First-principles data

alpha-aluminum oxide, substitutional C impurity at the Al site next to a substitutional Ga impurity at the Al site (C(Al)–Ga(Al)), defect charge +3, C1 point symmetry
functional: RPBE at r2SCAN's lattice
interatomic distance d_C–O from the defect C, averaged over 3 adjacent O atoms: 1.304 Å